a (110)-oriented TiAu3Zn2 surface (space group P4/mmm, #123) (10.8 Å film) was studied in r2SCAN+D3(BJ)-ATM (remark: doubtful), where its spin polarization near the Fermi level equals 21.05 %. The (010) surface of PbSnSSe (space group Cm) (18.8 Å film) was studied in GGA-PBEsol, where its surface formation energy equals 0.38 J/m².